Computed values

| Formula | Symmetry | System | Functional | Remark | Result |
|---|---|---|---|---|---|
| PtCu2 | P-3m1 | (10-10) surface, 4.6 Å film | r2SCAN meta-GGA | - | average nearest-neighbor distance ⟨dNN⟩ 2.487 angstrom; distance between the top and bottom atomic planes of the slab 4.403 angstrom; minimum atomic pair distance r_min 2.442 angstrom |
| RbBeF3 | P212121, no. 19 | (001) surface, t_film = 12.5 Å | HSE06 hybrid DFT | - | average nearest-neighbor distance ⟨dNN⟩ 1.784 angstrom; distance between the top and bottom atomic planes of the slab 10.24 angstrom; minimum atomic pair distance r_min 1.500 angstrom |
| BaVNiP2 | I-4m2, no. 119 | (100) surface, t_film = 5.8 Å | DFT (PBEsol) | - | average nearest-neighbor distance ⟨dNN⟩ 2.442 angstrom; minimum atomic pair distance r_min 2.177 angstrom |
| EuNiSi2 | Cmcm, no. 63 | (001) surface, t_film = 8.0 Å | DFT (PBEsol) | not the ground state | average nearest-neighbor distance ⟨dNN⟩ 2.482 angstrom; distance between the top and bottom atomic planes of the slab 6.232 angstrom; minimum atomic pair distance r_min 2.275 angstrom |
| KAg2PSe4 | I-42m, no. 121 | (100) surface, t_film = 6.8 Å | HSE06 hybrid DFT | - | average nearest-neighbor distance ⟨dNN⟩ 2.471 angstrom; distance between the top and bottom atomic planes of the slab 6.230 angstrom; minimum atomic pair distance r_min 2.197 angstrom |
| Pd4Cu3Al2 | P-3m1 | (10-11) surface, 9.9 Å film | r2SCAN meta-GGA | - | average nearest-neighbor distance ⟨dNN⟩ 2.505 angstrom; distance between the top and bottom atomic planes of the slab 9.480 angstrom; minimum atomic pair distance r_min 2.451 angstrom |
| Ca2CuAl3 | P63/mmc, no. 194 | (10-10) surface, t_film = 4.8 Å | r2SCAN meta-GGA | - | average nearest-neighbor distance ⟨dNN⟩ 2.834 angstrom; distance between the top and bottom atomic planes of the slab 3.805 angstrom; minimum atomic pair distance r_min 2.605 angstrom |
| HfS | I41md | (110) surface, 3.6 Å film | r2SCAN meta-GGA | - | average nearest-neighbor distance ⟨dNN⟩ 2.527 angstrom; distance between the top and bottom atomic planes of the slab 2.698 angstrom; minimum atomic pair distance r_min 2.496 angstrom |
| InAlSe2 | R3m, no. 160 | (11-20) surface, t_film = 3.7 Å | DFT (PBEsol) | - | average nearest-neighbor distance ⟨dNN⟩ 2.595 angstrom; distance between the top and bottom atomic planes of the slab 2.343 angstrom; minimum atomic pair distance r_min 2.428 angstrom |
| V2S3 | R-3c, no. 167 | (10-11) surface, t_film = 4.6 Å | DFT (PBEsol) | - | average nearest-neighbor distance ⟨dNN⟩ 2.227 angstrom; distance between the top and bottom atomic planes of the slab 3.280 angstrom; minimum atomic pair distance r_min 2.182 angstrom |
| 6H-PbI2 | - | sheet, layer count 3 | r²SCAN+D3(BJ) | - | average nearest-neighbor distance ⟨dNN⟩ 3.243 angstrom; geometric thickness (center to center of the outermost atoms) 17.88 angstrom; mean interlayer spacing ⟨d⟩ 7.065 angstrom |
| GdRu2B2 | Fddd | (001) surface, 9.7 Å film | DFT (PBEsol) | - | average nearest-neighbor distance ⟨dNN⟩ 2.150 angstrom; distance between the top and bottom atomic planes of the slab 9.041 angstrom; minimum atomic pair distance r_min 1.933 angstrom |
| Zr6GeSb2 | P-62m, no. 189 | (10-10) surface, t_film = 13.0 Å | r2SCAN meta-GGA | - | average nearest-neighbor distance ⟨dNN⟩ 2.834 angstrom; distance between the top and bottom atomic planes of the slab 11.22 angstrom; minimum atomic pair distance r_min 2.714 angstrom |
| LaZn2In | Pmma, no. 51 | (001) surface, t_film = 23.0 Å | r2SCAN meta-GGA | - | average nearest-neighbor distance ⟨dNN⟩ 2.801 angstrom; distance between the top and bottom atomic planes of the slab 20.74 angstrom; minimum atomic pair distance r_min 2.628 angstrom |
| Pt2AuSn4 | R-3m | (0001) surface, 9.2 Å film | r2SCAN meta-GGA | - | average nearest-neighbor distance ⟨dNN⟩ 2.741 angstrom; distance between the top and bottom atomic planes of the slab 7.324 angstrom; minimum atomic pair distance r_min 2.704 angstrom |
| CuAlSSe | Cc, no. 9 | (010) surface, t_film = 11.5 Å | HSE06 hybrid DFT | - | average nearest-neighbor distance ⟨dNN⟩ 2.277 angstrom; distance between the top and bottom atomic planes of the slab 10.35 angstrom; minimum atomic pair distance r_min 2.145 angstrom |
| HfO2 | Pbcn, no. 60 | (001) surface, t_film = 10.4 Å | HSE06 hybrid DFT | - | average nearest-neighbor distance ⟨dNN⟩ 1.994 angstrom; distance between the top and bottom atomic planes of the slab 9.490 angstrom; minimum atomic pair distance r_min 1.951 angstrom |
| CuIn | I4/m, no. 87 | (100) surface, t_film = 4.7 Å | r2SCAN meta-GGA | - | average nearest-neighbor distance ⟨dNN⟩ 2.565 angstrom; distance between the top and bottom atomic planes of the slab 3.034 angstrom; minimum atomic pair distance r_min 2.421 angstrom |
| Sc4InSnC2 | P-6m2, no. 187 | (11-20) surface, t_film = 8.3 Å | r2SCAN meta-GGA | - | average nearest-neighbor distance ⟨dNN⟩ 2.400 angstrom; distance between the top and bottom atomic planes of the slab 6.545 angstrom; minimum atomic pair distance r_min 2.128 angstrom |
| Mg2NbPd3 | P4/mmm | (101) surface, 8.5 Å film | r2SCAN meta-GGA | - | average nearest-neighbor distance ⟨dNN⟩ 2.675 angstrom; distance between the top and bottom atomic planes of the slab 7.754 angstrom; minimum atomic pair distance r_min 2.638 angstrom |
| Ti3Fe4Ga | P4/mmm, no. 123 | (110) surface, t_film = 10.3 Å | DFT (PBEsol) | - | average nearest-neighbor distance ⟨dNN⟩ 2.446 angstrom; distance between the top and bottom atomic planes of the slab 8.870 angstrom; minimum atomic pair distance r_min 2.401 angstrom |
| K2Ni3Se4 | Fddd | (010) surface, 10.4 Å film | r2SCAN meta-GGA | - | average nearest-neighbor distance ⟨dNN⟩ 2.503 angstrom; distance between the top and bottom atomic planes of the slab 8.807 angstrom; minimum atomic pair distance r_min 2.159 angstrom |
| EuGa2Al2 | I4/mmm | (100) surface, 4.2 Å film | DFT (PBEsol) | - | average nearest-neighbor distance ⟨dNN⟩ 2.710 angstrom; distance between the top and bottom atomic planes of the slab 2.273 angstrom; minimum atomic pair distance r_min 2.577 angstrom |
| TiTa2W2Mo4 | C2/m | (100) surface, 12.8 Å film | r2SCAN meta-GGA | - | average nearest-neighbor distance ⟨dNN⟩ 2.662 angstrom; distance between the top and bottom atomic planes of the slab 11.72 angstrom; minimum atomic pair distance r_min 2.508 angstrom |